With DFT-PBEsol, we obtain for Sr2ScBiO6 [P4/mmm] an enthalpy of formation of -2.42 eV atom⁻¹.
With GFN1-xTB (tight binding), we obtain for ordered Sn0.2Si0.8 [Cm] ((010) plane strained biaxially by -0.5%) a total energy per atom referenced to zero strain of 0.563 meV/atom and an average in-plane stress (tensile positive) of -0.767 GPa.
Calculations on CrWN2 [P-6m2] ((0001) plane strained biaxially by -1%) with r2SCAN+rVV10 yield a net magnetic moment μ of 0.42 μB per atom.
With DFT-PBEsol, we obtain for CsBSe3 [P21/c] (uniaxial [010] strain of -1%) a calculated lowest direct bandgap of 1.706 eV.
Calculations on Sc3In2Ga3 [P-6m2] (uniaxial [0001] strain of +2%) with DFT-PBEsol yield a density of states within about 0.2 eV of the Fermi energy of 0.846 states/eV per atom.
With DFT-r2SCAN, we obtain for wurtzite MgO [P63mc] (+1% biaxial strain in the (11-20) plane) a hole effective mass (harmonic mean over directions) of 1.087 m0.
Calculations on CdZnSSe [Pmm2] with DFT-r2SCAN yield a crystal density of 5.010 g/cm³, an average nearest-neighbour interatomic distance of 2.436 Å, an a-axis length of 4.027 Å, a b of 4.078 Å, a unit cell dimension c of 5.830 Å and a ⟨dNN⟩ (Zn site, 4-fold coordination) of 2.415 Å.
Calculations on CoAl [P63/mmc] with DFT-PBE yield a calculated bandgap energy of 0.00 eV. In the lab, CoAl (Pm-3m) shows a band gap of 0 eV (metallic, no gap).
With SCAN, we obtain for In2NSb [P3m1] (remark: doubtful) an average electron speed at the Fermi level of 3.737 10⁵ m/s.
With vdW-DF2, we obtain for ZrPtS4 [P2/m] ((100) plane strained biaxially by -0.75%) a conduction-band effective mass of 0.44 m0.
With GLLB-SC, we obtain for MgZn3O4 [P3m1] (-0.8% biaxial strain in the (0001) plane) a hole effective mass (harmonic mean over directions) of 0.858 m0.
With DFT-PBE, we obtain for Ti5C2N3 [I4/mmm] an enthalpy of formation of -1.43 eV atom⁻¹.
With SCAN, we obtain for MgZnTe2 [P-4m2] a hole effective mass (harmonic mean over directions) of 0.314 m0.
Calculations on GdEuB12 [Fm-3m] with PBE+U yield a net magnetic moment μ of 0.02 μB per atom.
Calculations on FeAl2F9 [P-3m1] ((0001) plane strained biaxially by -1%) with PET-OMat-S (machine-learned potential) yield an average volume per atom of 12.9 Å³/atom.
With DFT-r2SCAN, we obtain for Cs2Cd2Cl3Br3 [Pmm2] (remark: doubtful) a hole effective mass (harmonic mean over directions) of 0.918 m0.
With Stillinger-Weber (force field), we obtain for Zn2SSe [P-4m2] (+2% biaxial strain in the (001) plane) a total energy per atom referenced to zero strain of 5.303 meV/atom and an average in-plane stress (tensile positive) of 1.960 GPa.
Calculations on ordered Si0.5Ge0.5 [Pmma] with DFT-PBEsol yield an a-axis length of 3.925 Å, a b of 3.934 Å, a unit cell dimension c of 5.555 Å, a crystal density of 3.900 g/cm³ and an average nearest-neighbour interatomic distance of 2.388 Å.
Calculations on SnPtTe4 [C2/m] with PBE+D3(BJ) yield an enthalpy of formation of -0.24 eV atom⁻¹.
Calculations on Hg2SSe [P3m1] with vdW-DF-C09 yield a calculated bandgap energy of 0.00 eV.
With HSEsol, we obtain for Zn3S2Te [P3m1] a calculated lowest direct bandgap of 1.260 eV.
With DFT-PBEsol, we obtain for cesium hexafluorostannate (Cs2SnF6) [Fm-3m] (under 5 GPa) a static relative permittivity of 4.8.
With DFT (LDA), we obtain for Nb3Mo3Co7 [R3m] (-1% uniaxial strain along [0001]) an a-axis length of 4.723 Å, a unit cell dimension c of 24.96 Å, a crystal density of 10.12 g/cm³, an average nearest-neighbour interatomic distance of 2.437 Å, a minimum distance from Mo to its nearest neighbors of 2.397 Å and a longest Mo–neighbour distance in the first coordination sphere of 2.989 Å.
With DFT-PBEsol, we obtain for Ca6As2Cl3Br3 [P-4m2] a calculated bandgap energy of 1.59 eV.
With DFT-r2SCAN, we obtain for HfRhGe [P-62m] ((0001) plane strained biaxially by +1%) a density of states within about 0.2 eV of the Fermi energy of 0.629 states/eV per atom and an average in-plane stress (tensile positive) of 2.035 GPa.
With DFT-PBE, we obtain for Rb2AgTiF6 [Fm-3m] an a-axis length of 8.898 Å, a crystal density of 4.155 g/cm³ and an average nearest-neighbour interatomic distance of 2.270 Å.
With DFT-r2SCAN, we obtain for ordered Ge0.5Si2.5N4 [R-3m] (under 12 GPa) a conduction-band effective mass of 0.33 m0.
With PET-OMat-S (machine-learned potential), we obtain for B2 MgAu [Pm-3m] (+3% biaxial strain in the (111) plane) a total energy per atom referenced to zero strain of 15.24 meV/atom and an average in-plane stress (tensile positive) of 4.291 GPa.
Calculations on Hf2NbCr2C5 [R3m] (spin polarization neglected) with DFT-r2SCAN yield a calculated bandgap energy of 0.00 eV.
Calculations on Ga3P2As [P3m1] (on the lattice of In3P2As) with DFT-PBE yield a wavenumber of the lowest-lying optical phonon at the Brillouin zone centre (negative if imaginary) of 66.58 cm^-1.
Calculations on SrCu2S2 [I4/mmm] with AM05 yield a wavenumber of the lowest-lying optical phonon at the Brillouin zone centre (negative if imaginary) of 79.33 cm^-1.
Calculations on SnPbCd2Zn4Te8 [Pm] (+2.4% biaxial strain in the (010) plane) with DFT-PBE yield a total energy per atom referenced to zero strain of 5.162 meV/atom and an average in-plane stress (tensile positive) of 1.069 GPa.